| Crystal | Case | Method | Remark | Result |
|---|---|---|---|---|
| slab model of the orthorhombic Pca21 Hf0.5Zr0.5O2 (001) surface (free-standing, 2 cation layers) | polar axis along c, alternating Hf and Zr planes, 2 H2O adsorbed per 26 Å² surface cell on each side | r2SCAN+rVV10 | not checked against measurements; it may have no barrier to the lower form; only metastable | mean cation–O bond length for 3-coordinate O on the negatively polarized surface 2.10 Å; mean Bader charge qB of oxygen with 3 cation neighbours at the negatively polarised face -1.29 e; average cation–OH bond length for 2-fold coordinated OH on the negative polar surface 2.22 Å; average Bader charge qB of OH bridging 2 cations on the negatively polarised face -0.68 e |
| Ge–H bond rupture by F⁻(aq) in the Ge model cluster GeH(GeH3)2–H | no further explicit waters, etchant at 1 mol/L, direct path with no adduct | ωB97M-V/SMD//B3LYP-D4 | this method missed its lab check; no saddle was found, so a constrained structure stands in for it; in ωB97M-V/SMD it lies below a neighboring minimum, so is no barrier from that side; with so few waters the separated reactants lie too high, so the etchant seems too reactive | relative free energy of the TS (Ge-F formation and Ge-H cleavage, separated reactants = 0, 25 °C) 110.2 kJ/mol |
| hydrogen-terminated Si(110) surface | reaction BCl3(g) + H* → BCl2* + HCl(g) (exchange with a surface group; the two bonds swap partners) at a surface Si atom, cell cross-section 1.25 nm² parallel to the surface | r2SCAN+rVV10 | - | transition-state interatomic distance of the B–Si bond made in the reaction 2.21 Å; transition-state interatomic distance of the Cl–H bond made in the reaction 1.56 Å; transition-state interatomic distance of the Si–H bond broken in the reaction 2.00 Å; transition-state interatomic distance of the B–Cl bond broken in the reaction 2.33 Å; lower limit of the transition-state imaginary frequency 741 cm-1 |
| gaseous InMeF | name: fluoro(methyl)indium | ωB97M-V//ωB97X-D3(BJ) | - | cation relaxation energy (E_relaxed − E_neutral geometry) -1.08 eV; energy change of the anion on relaxation from the neutral geometry -0.29 eV |
| amorphous InGaZnO4 generated with a cooling rate of 270 K/ps | O atom (bonded to 2 In, 1 Ga and 1 Zn; 2.65 Å from the defect) at interstitial H (charge +1; as a hydroxyl; nearest metals Ga at 2.4 Å, In at 2.6 Å, In at 2.8 Å, Zn at 2.9 Å and Ga at 3.1 Å) | LAK on r2SCAN geometries | such values missed their lab check; a learned potential made the glass | ¹⁷O C_Q 2.72 MHz |
| indium monophosphide | manganese replacing indium | HSE06 | - | closest manganese–phosphorus distance, charge state 0 2.45 Å; Mn dopant offset from the lattice site at q = 0 0.03 Å; closest manganese–phosphorus distance, charge state -1 2.46 Å; Mn dopant offset from the lattice site at q = -1 0.05 Å |
| free-standing (101)-cut membrane of rutile-structured GeO2 (P42/mnm) comprising 3 cationic layers | bare surfaces | r2SCAN+rVV10 | not checked against measurements; it may have no barrier to the lower form; only metastable | specific surface energy (mean of both faces) 2.1 J/m2; energy with the rutile-structured bulk (P42/mnm) taken as zero 999.2 meV per cation; relative energy (vs. this slab's lowest-energy structure found) 100 meV per cation; unsigned vacuum potential jump ΔV_vac between opposite faces 0.00 eV |
| Ti(C2H5)(CH3)Cl2* -> Ti(C2H4)(CH3)Cl2* + H* on γ-TiAl(110) with Al termination | - | optB88-vdW//rev-vdW-DF2 | this method puts whole depositions too far uphill | ΔrE for separately adsorbed species 0.08 eV |
| bare C54-TiSi2(001) | C atom (in C4H10Ga; bonded to 2 H, C and Ga) of reacted GaEt3 (split into C4H10Ga (on Si and Ti) and C2H5 (on Si and Ti)), coverage 0.64 per nm² | r2SCAN ΔSCF on r2SCAN+rVV10 geometries | its lab check passed, but had no case like this; the thin slab distorts; the surface is metastable, as it has a lower form; other products may be lower | Fermi-referenced C 1s XPS binding energy calibrated to a single measured peak 284.55 eV |
| CH3NH2 on W(110) | - | optB88-vdW//rev-vdW-DF2 | the same calculation in rev-vdW-DF2 missed its lab check | Ead (negative = bound) -1.40 eV; formation energy referenced to gas-phase CH4, NH3 and H2 -0.37 eV |
| interstitial H in non-crystalline In-Ga oxide of metal ratio In:Ga = 3:1 | - | HSE06 (relaxed in HSE06) + transition-state theory with r2SCAN prefactors | a learned potential made the glass; the activation energy is too high, to judge by measurements | sample-to-sample standard deviation of the diffusion activation energy, charge +1, 100–400 °C 0.22 eV |
| amorphous indium zinc oxide with an atomic In:Zn ratio of 1:5 | Zn atom (bonded to 4 O at 1.91 to 2.11 Å) (the lower in coupling of 2 such), sample 2, generated by quenching, no defect introduced | r2SCAN | such values missed their lab check; a learned potential made the glass | QCC C_Q for Zn-67 -19.1 MHz; EFG asymmetry parameter η 0.38 |
| the aqueous cleavage of the Si-Si bond of Si(SiH3)(NH2)(OH)-SiH3 (a cluster model of silicon with nitrogen) by OH⁻ | 3 further explicit waters, etchant at 1 mol/L, associative path | ωB97M-V/SMD//B3LYP-D4 | this method missed its lab check; the change with temperature is unreliable | activation free energy at 80 °C (largest rise from the reactants or any earlier minimum) 51.4 kJ/mol; log10 of the pseudo-first-order Eyring rate constant per bond in s⁻¹ at 80 °C and 1 mol/L etchant 5.3 |
| the gas-phase dissociation Zr(NCO)(OMe)3⁻ → Zr(OMe)3⁻ + NCO | - | ωB97M-V//ωB97X-D3(BJ) | not checked against measurements | energy of dissociation at 0 K 5.02 eV |
| [CrCl2(OH)(H2O)3](aq) | quartet state, octahedral geometry | ωB97M-V/SMD//B3LYP-D4 with no outer waters | - | lowest Cr–Cl Wiberg bond index 0.49; largest Cr–Cl Wiberg bond order 0.50; Cr–OH Wiberg bond index 0.67; lowest Cr–O(H2O) WBI 0.24; greatest Cr–Ow Wiberg index among the water ligands 0.31 |
| gaseous WF2Cl2 | name: dichlorodifluorotungsten | PBE0-D3(BJ)//ωB97X-D3(BJ) | - | singlet–triplet electronic energy gap (ES − ET) 0.23 eV |